Task: estimate the r²SCAN+U result for tetragonal Mg30NiFeO32 (P4/mmm).
Answer: maximum phonon wavenumber 696 cm^-1, ωLO,max at Γ 695 cm^-1, DOS-weighted average phonon frequency ωav 395 cm^-1, Debye temperature from the mean lattice vibrational frequency 758 K, widest gap in the phonon density of states 0 cm^-1 and ZPVE 73.5 meV per atom

Q: What does r²SCAN give for orthorhombic YNiPb (Pnma)?
A: The maximum phonon wavenumber is 191 cm^-1, the DOS-weighted average phonon frequency ωav is 120 cm^-1, the Debye temperature from the mean lattice vibrational frequency is 229 K, the widest gap in the phonon density of states is 0 cm^-1, the ZPVE is 22.2 meV per atom and the constant-volume specific heat (Cv, 298 K) is 0.204 J/(g K).

Task: estimate the r²SCAN result for Ca3PbH2 (Cmcm).
Answer: maximum phonon wavenumber 1118 cm^-1, ωLO,max at Γ 1118 cm^-1, DOS-weighted average phonon frequency ωav 414 cm^-1, Debye temperature from the mean lattice vibrational frequency 795 K, widest gap in the phonon density of states 620 cm^-1 and ZPVE 77.0 meV per atom

Q: What does r²SCAN+U give for monoclinic Co(VO)2(PO4)2 (P2_1/c)?
A: The maximum phonon wavenumber is 1194 cm^-1, the ωLO,max at Γ is 1194 cm^-1, the DOS-weighted average phonon frequency ωav is 483 cm^-1, the Debye temperature from the mean lattice vibrational frequency is 926 K, the widest gap in the phonon density of states is 131 cm^-1 and the ZPVE is 89.8 meV per atom.

Q: What does r²SCAN+U give for rhombohedral In2GaVO6 (R3)?
A: The maximum phonon wavenumber is 662 cm^-1, the DOS-weighted average phonon frequency ωav is 347 cm^-1, the Debye temperature from the mean lattice vibrational frequency is 666 K, the widest gap in the phonon density of states is 9 cm^-1, the ZPVE is 64.6 meV per atom and the constant-volume specific heat (Cv, 298 K) is 0.434 J/(g K).

Task: estimate the r²SCAN result for Na5Er4Si4O16F (I-4).
Answer: maximum phonon wavenumber 1044 cm^-1, ωLO,max at Γ 1041 cm^-1, DOS-weighted average phonon frequency ωav 392 cm^-1, Debye temperature from the mean lattice vibrational frequency 751 K, widest gap in the phonon density of states 286 cm^-1 and ZPVE 72.8 meV per atom

Task: estimate the r²SCAN result for Ag2BeSiS4 (I-4).
Answer: maximum phonon wavenumber 569 cm^-1, ωLO,max at Γ 569 cm^-1, DOS-weighted average phonon frequency ωav 258 cm^-1, Debye temperature from the mean lattice vibrational frequency 495 K, widest gap in the phonon density of states 72 cm^-1 and ZPVE 48.0 meV per atom

Q: What does r²SCAN+U give for trigonal Sr3Fe2NbO9 (P-3m1) (remark: has imaginary modes; may be too low, without LO-TO splitting)?
A: The maximum phonon wavenumber is 835 cm^-1.

Q: What does r²SCAN give for rhombohedral NaScS2 (R-3m)?
A: The maximum phonon wavenumber is 386 cm^-1, the ωLO,max at Γ is 386 cm^-1, the DOS-weighted average phonon frequency ωav is 210 cm^-1, the Debye temperature from the mean lattice vibrational frequency is 403 K, the widest gap in the phonon density of states is 0 cm^-1 and the ZPVE is 39.0 meV per atom.

Task: estimate the r²SCAN result for BaPd2O3 (I41/amd).
Answer: maximum phonon wavenumber 680 cm^-1, ωLO,max at Γ 680 cm^-1, DOS-weighted average phonon frequency ωav 297 cm^-1, Debye temperature from the mean lattice vibrational frequency 570 K, widest gap in the phonon density of states 141 cm^-1 and ZPVE 55.2 meV per atom

Task: estimate the r²SCAN result for monoclinic SrBiCuOSe2 (P2_1/m).
Answer: maximum phonon wavenumber 580 cm^-1, ωLO,max at Γ 576 cm^-1, DOS-weighted average phonon frequency ωav 154 cm^-1, Debye temperature from the mean lattice vibrational frequency 296 K, widest gap in the phonon density of states 178 cm^-1 and ZPVE 28.7 meV per atom

Q: What does r²SCAN+rVV10 give for tetragonal BiMgO2F (P4mm)?
A: The maximum phonon wavenumber is 633 cm^-1, the ωLO,max at Γ is 632 cm^-1, the DOS-weighted average phonon frequency ωav is 315 cm^-1, the Debye temperature from the mean lattice vibrational frequency is 604 K, the widest gap in the phonon density of states is 22 cm^-1 and the ZPVE is 58.5 meV per atom.

When LaAl2 (Fd-3m) is measured, the Debye temperature is 374 K (cubic Laves).
Q: What does r²SCAN give for MgCu2-type lanthanum dialuminide?
A: The maximum phonon wavenumber is 312 cm^-1, the DOS-weighted average phonon frequency ωav is 177 cm^-1, the Debye temperature from the mean lattice vibrational frequency is 339 K, the widest gap in the phonon density of states is 53 cm^-1, the ZPVE is 32.9 meV per atom and the constant-volume specific heat (Cv, 298 K) is 0.363 J/(g K).

Task: estimate the r²SCAN+rVV10 result for orthorhombic C4H6N4O2 (Cmcm).
Answer: maximum phonon wavenumber 3347 cm^-1 and ωLO,max at Γ 3338 cm^-1

Q: What does r²SCAN+rVV10 give for orthorhombic RbSm2CuSe4 (Cmcm)?
A: The maximum phonon wavenumber is 216 cm^-1, the ωLO,max at Γ is 216 cm^-1, the DOS-weighted average phonon frequency ωav is 121 cm^-1, the Debye temperature from the mean lattice vibrational frequency is 232 K, the widest gap in the phonon density of states is 0 cm^-1 and the ZPVE is 22.5 meV per atom.

Q: What does r²SCAN+U give for trigonal ZnInMoF6 (P312)?
A: The maximum phonon wavenumber is 501 cm^-1, the ωLO,max at Γ is 497 cm^-1, the DOS-weighted average phonon frequency ωav is 232 cm^-1, the Debye temperature from the mean lattice vibrational frequency is 444 K, the widest gap in the phonon density of states is 21 cm^-1 and the ZPVE is 43.1 meV per atom.

Task: estimate the r²SCAN+rVV10 result for tetragonal ordered FeSe0.5S0.5 (P4mm) (remark: may be too low, without LO-TO splitting).
Answer: maximum phonon wavenumber 346 cm^-1

Q: What does r²SCAN give for orthorhombic Zr4ON3 (Cmmm)?
A: The maximum phonon wavenumber is 614 cm^-1, the DOS-weighted average phonon frequency ωav is 314 cm^-1, the Debye temperature from the mean lattice vibrational frequency is 602 K, the widest gap in the phonon density of states is 65 cm^-1, the ZPVE is 58.4 meV per atom and the constant-volume specific heat (Cv, 298 K) is 0.382 J/(g K).

Q: What does r²SCAN+U give for orthorhombic V3O5F (Pmn2_1)?
A: The maximum phonon wavenumber is 766 cm^-1, the ωLO,max at Γ is 765 cm^-1, the DOS-weighted average phonon frequency ωav is 377 cm^-1, the Debye temperature from the mean lattice vibrational frequency is 724 K, the widest gap in the phonon density of states is 0 cm^-1 and the ZPVE is 70.2 meV per atom.

Task: estimate the r²SCAN+rVV10 result for orthorhombic BiAsS3 (Pnma).
Answer: maximum phonon wavenumber 339 cm^-1, ωLO,max at Γ 339 cm^-1, DOS-weighted average phonon frequency ωav 167 cm^-1, Debye temperature from the mean lattice vibrational frequency 320 K, widest gap in the phonon density of states 0 cm^-1 and ZPVE 31.0 meV per atom

Task: estimate the r²SCAN+rVV10 result for monoclinic NdSBr (P2_1/c).
Answer: maximum phonon wavenumber 343 cm^-1, ωLO,max at Γ 343 cm^-1, DOS-weighted average phonon frequency ωav 150 cm^-1, Debye temperature from the mean lattice vibrational frequency 287 K, widest gap in the phonon density of states 0 cm^-1 and ZPVE 27.9 meV per atom

Q: What does r²SCAN+U give for tetragonal FeV2O4 (I4_1/a)?
A: The maximum phonon wavenumber is 668 cm^-1, the DOS-weighted average phonon frequency ωav is 364 cm^-1, the Debye temperature from the mean lattice vibrational frequency is 698 K, the widest gap in the phonon density of states is 0 cm^-1, the ZPVE is 67.7 meV per atom and the constant-volume specific heat (Cv, 298 K) is 0.600 J/(g K).

Q: What does r²SCAN give for tetragonal AgZn2AlO4 (I-42m)?
A: The maximum phonon wavenumber is 795 cm^-1, the ωLO,max at Γ is 795 cm^-1, the DOS-weighted average phonon frequency ωav is 341 cm^-1, the Debye temperature from the mean lattice vibrational frequency is 654 K, the widest gap in the phonon density of states is 151 cm^-1 and the ZPVE is 63.4 meV per atom.

Q: What does r²SCAN give for tetragonal YNi2Ge2 (I4/mmm)?
A: The maximum phonon wavenumber is 265 cm^-1, the DOS-weighted average phonon frequency ωav is 169 cm^-1, the Debye temperature from the mean lattice vibrational frequency is 324 K, the widest gap in the phonon density of states is 0 cm^-1, the ZPVE is 31.4 meV per atom and the constant-volume specific heat (Cv, 298 K) is 0.333 J/(g K).

Task: estimate the r²SCAN result for Li4MoO5 (P-1).
Answer: maximum phonon wavenumber 861 cm^-1, ωLO,max at Γ 861 cm^-1, DOS-weighted average phonon frequency ωav 390 cm^-1, Debye temperature from the mean lattice vibrational frequency 748 K, widest gap in the phonon density of states 0 cm^-1 and ZPVE 72.6 meV per atom

Task: estimate the r²SCAN result for orthorhombic Ba3Pt4Al4 (Cmcm).
Answer: maximum phonon wavenumber 357 cm^-1, DOS-weighted average phonon frequency ωav 145 cm^-1, Debye temperature from the mean lattice vibrational frequency 279 K, widest gap in the phonon density of states 93 cm^-1, ZPVE 27.0 meV per atom and constant-volume specific heat (Cv, 298 K) 0.199 J/(g K)

Q: What does r²SCAN+rVV10 give for orthorhombic Ba2ZnS3 (Pnma)?
A: The maximum phonon wavenumber is 328 cm^-1, the ωLO,max at Γ is 328 cm^-1, the DOS-weighted average phonon frequency ωav is 160 cm^-1, the Debye temperature from the mean lattice vibrational frequency is 306 K, the widest gap in the phonon density of states is 17 cm^-1 and the ZPVE is 29.7 meV per atom.

Q: What does r²SCAN give for orthorhombic Mg(OH)F (magnesium hydroxyfluoride) (Pnma)?
A: The maximum phonon wavenumber is 3830 cm^-1, the ωLO,max at Γ is 3830 cm^-1, the DOS-weighted average phonon frequency ωav is 688 cm^-1, the Debye temperature from the mean lattice vibrational frequency is 1319 K, the widest gap in the phonon density of states is 2879 cm^-1 and the ZPVE is 127.9 meV per atom.

Q: What does r²SCAN give for monoclinic Cs2RbFe(CN)6 (P2_1/c)?
A: The maximum phonon wavenumber is 2178 cm^-1, the DOS-weighted average phonon frequency ωav is 477 cm^-1, the Debye temperature from the mean lattice vibrational frequency is 915 K, the widest gap in the phonon density of states is 1573 cm^-1, the ZPVE is 88.7 meV per atom and the constant-volume specific heat (Cv, 298 K) is 0.535 J/(g K).

Task: estimate the r²SCAN+rVV10 result for triclinic C5H9N2NaO6 (P-1).
Answer: maximum phonon wavenumber 3644 cm^-1, ωLO,max at Γ 3644 cm^-1, DOS-weighted average phonon frequency ωav 1033 cm^-1, Debye temperature from the mean lattice vibrational frequency 1982 K, widest gap in the phonon density of states 1440 cm^-1 and ZPVE 192.2 meV per atom

Q: What does r²SCAN+U+rVV10 give for trigonal Na3MoCl6 (sodium hexachloromolybdate(III)) (P-31c)?
A: The maximum phonon wavenumber is 325 cm^-1, the DOS-weighted average phonon frequency ωav is 166 cm^-1, the Debye temperature from the mean lattice vibrational frequency is 318 K, the widest gap in the phonon density of states is 34 cm^-1, the ZPVE is 30.8 meV per atom and the constant-volume specific heat (Cv, 298 K) is 0.620 J/(g K).

Task: estimate the r²SCAN+U result for orthorhombic GeV2O4F2 (Pnma).
Answer: maximum phonon wavenumber 836 cm^-1, DOS-weighted average phonon frequency ωav 388 cm^-1, Debye temperature from the mean lattice vibrational frequency 745 K, widest gap in the phonon density of states 79 cm^-1, ZPVE 72.2 meV per atom and constant-volume specific heat (Cv, 298 K) 0.599 J/(g K)